Calculated properties

interstitial H near the Al2SiO5/GaN(0001) interface, 2.8 Å into the amorphous Al2SiO5 from interface 2, the N face, (000-1), of GaN against Al2SiO5, bonded to 1 O at charge +1, bonded to 1 Al at charge -1, Fermi level at the VBM of GaN, against H2 molecules
functional: HISS
remark: one site in one model; not checked against measurements
ΔHf (q = +1): -2.88 eV
ΔHf (q = 0): 2.34 eV

interstitial H in a non-crystalline In-Ga-Zn mixed oxide (In:Ga:Zn = 1:1:2 by moles of metal), 162-atom sample no. 1, Fermi level at the conduction band minimum, against ½H2
functional: hybrid DFT (HSE06)
remark: a learned potential made the glass; not checked against measurements
formation energy E^f[X^q] of the lowest-energy site, q = +1: -1.14 eV

K single atom on defective free-standing 1H-MoSe2 monolayer with a four-atom vacancy (1 Mo + 3 neighbouring Se) cut from the upper side, where it lands from above, in a periodic sheet of 77 atoms
functional: r2SCAN+rVV10
E_HOMO − E_vac (atom side): -4.55 eV
lowest unoccupied molecular orbital (LUMO) energy with respect to the vacuum on the atom's side of the sheet: -4.03 eV

Fe(110) with an adatom, reaction Fe(CH3COO)* → Fe(CH3COO)(g) at the added Fe atom (originally bonded to 4 Fe), 1.44 nm² cell
functional: r2SCAN+rVV10
remark: not checked against measurements; a state may be metastable
etch product desorption energy: 4.88 eV